crystal  space group  theory  result
Co2Pt3Cu7  Cmmm, #65  MACE-MPA-0 (machine-learned potential)  arithmetic mean of the Voigt and Reuss shear moduli 63.86 GPa; Hill Young's modulus EH 170.2 GPa; frequency of the highest optical mode at Γ in the computed cell 219.8 cm-1; mixing energy relative to Co5Cu7 and Pt5Cu7 in the Cmmm structure -19.96 meV/atom; polycrystalline Poisson's ratio ν (Hill average) 0.332; vL (polycrystal) 4.546 km/s
TiCu8  I4/mmm  EAM (force field)  arithmetic mean of the Voigt and Reuss shear moduli 27.85 GPa; Hill Young's modulus EH 75.29 GPa; single-crystal elastic constant C11 149.8 GPa; single-crystal elastic constant C12 33.17 GPa; single-crystal elastic constant C13 76.47 GPa; single-crystal elastic constant C33 93.18 GPa
Ga2AlN2P  Imm2  DFT-PBEsol  arithmetic mean of the Voigt and Reuss shear moduli 78.42 GPa; Hill Young's modulus EH 198.1 GPa; polycrystalline Poisson's ratio ν (Hill average) 0.263; empirically estimated Vickers hardness 11.84 GPa; vL (polycrystal) 7.317 km/s; transverse wave speed cT in a polycrystalline solid 4.147 km/s
Cd2Zn3S3Se2  Imm2, #44  Stillinger-Weber (force field)  arithmetic mean of the Voigt and Reuss shear moduli 32.62 GPa; Hill Young's modulus EH 84.54 GPa; polycrystalline Poisson's ratio ν (Hill average) 0.296; vL (polycrystal) 4.794 km/s; transverse wave speed cT in a polycrystalline solid 2.582 km/s; Debye temperature from elastic wave velocities 302.1 K
Cs2MgMnF6  P4/mmm  DFT-PBEsol  arithmetic mean of the Voigt and Reuss shear moduli 35.81 GPa; Hill Young's modulus EH 91.90 GPa; single-crystal elastic constant C11 122.5 GPa; single-crystal elastic constant C12 38.51 GPa; single-crystal elastic constant C13 51.02 GPa; single-crystal elastic constant C33 109.7 GPa
K2Mg2AsBi  P4mm  DFT (r2SCAN)  arithmetic mean of the Voigt and Reuss shear moduli 17.06 GPa; Hill Young's modulus EH 41.84 GPa; single-crystal elastic constant C11 61.69 GPa; single-crystal elastic constant C12 7.47 GPa; single-crystal elastic constant C13 13.90 GPa; single-crystal elastic constant C33 38.70 GPa
CoNi3Ag2Al6  I4mm, #107  MACE-MPA-0 (machine-learned potential)  arithmetic mean of the Voigt and Reuss shear moduli 50.28 GPa; Hill Young's modulus EH 133.6 GPa; frequency of the highest optical mode at Γ in the computed cell 348.9 cm-1; mixing energy relative to Co2AgAl3 and Ni2AgAl3 in the P4/mmm structure 3.676 meV/atom; polycrystalline Poisson's ratio ν (Hill average) 0.329; vL (polycrystal) 5.573 km/s
Ir2Ni10CuAu3  Pmmm, #47  SevenNet-l3i5 (machine-learned potential)  arithmetic mean of the Voigt and Reuss shear moduli 62.61 GPa; Hill Young's modulus EH 169.9 GPa; frequency of the highest optical mode at Γ in the computed cell 256.1 cm-1; mixing energy relative to IrNi5Cu2 and IrNi5Au2 in the Immm structure 2.141 meV/atom; polycrystalline Poisson's ratio ν (Hill average) 0.357; vL (polycrystal) 4.613 km/s
NaHg2GaO4  I-42m, #121  DFT-PBEsol  arithmetic mean of the Voigt and Reuss shear moduli 14.75 GPa; Hill Young's modulus EH 41.66 GPa; single-crystal elastic constant C11 110.5 GPa; single-crystal elastic constant C12 76.11 GPa; single-crystal elastic constant C13 77.29 GPa; single-crystal elastic constant C33 74.34 GPa
Be2Zn2TeS3  Cm, #8  PET-MAD-S 1.6 (machine-learned potential)  arithmetic mean of the Voigt and Reuss shear moduli 42.34 GPa; Hill Young's modulus EH 106.4 GPa; frequency of the highest optical mode at Γ in the computed cell 584.9 cm-1; mixing energy relative to BeZnTe2 and BeZnS2 in the R3m structure 24.06 meV/atom; polycrystalline Poisson's ratio ν (Hill average) 0.257; vL (polycrystal) 5.617 km/s
Sc2RhGeSi  C2/m, #12  MACE-MPA-0 (machine-learned potential)  arithmetic mean of the Voigt and Reuss shear moduli 60.79 GPa; Hill Young's modulus EH 153.1 GPa; polycrystalline Poisson's ratio ν (Hill average) 0.260; vL (polycrystal) 5.804 km/s; transverse wave speed cT in a polycrystalline solid 3.308 km/s; Debye temperature from elastic wave velocities 421.2 K
SrTiF6  Fm-3m  PET-MAD-S 1.6 (machine-learned potential)  arithmetic mean of the Voigt and Reuss shear moduli 16.95 GPa; Hill Young's modulus EH 46.25 GPa; single-crystal elastic constant C11 143.2 GPa; single-crystal elastic constant C12 13.55 GPa; single-crystal elastic constant C44 3.62 GPa; polycrystalline Poisson's ratio ν (Hill average) 0.364
Pb6SnS7  R-3, #148  DFT (LDA)  arithmetic mean of the Voigt and Reuss shear moduli 37.85 GPa; Hill Young's modulus EH 95.26 GPa; single-crystal elastic constant C11 113.6 GPa; single-crystal elastic constant C12 32.67 GPa; single-crystal elastic constant C13 50.54 GPa
V2CuGa  P21/m, #11  PET-OMat-S (machine-learned potential)  arithmetic mean of the Voigt and Reuss shear moduli 47.77 GPa; Hill Young's modulus EH 128.3 GPa; polycrystalline Poisson's ratio ν (Hill average) 0.343; vL (polycrystal) 5.256 km/s; transverse wave speed cT in a polycrystalline solid 2.570 km/s; Debye temperature from elastic wave velocities 361.0 K
AlIn3O4  Amm2  DFT (r2SCAN)  arithmetic mean of the Voigt and Reuss shear moduli 29.30 GPa; Hill Young's modulus EH 80.08 GPa; mixing energy relative to InO and AlO in the I4/mmm structure -20.50 meV/atom; polycrystalline Poisson's ratio ν (Hill average) 0.367; vL (polycrystal) 5.084 km/s; transverse wave speed cT in a polycrystalline solid 2.333 km/s
La5CS4  I4/m, #87  MACE-MPA-0 (machine-learned potential)  arithmetic mean of the Voigt and Reuss shear moduli 38.94 GPa; Hill Young's modulus EH 99.45 GPa; single-crystal elastic constant C11 146.2 GPa; single-crystal elastic constant C12 45.37 GPa; single-crystal elastic constant C13 29.48 GPa; single-crystal elastic constant C33 168.3 GPa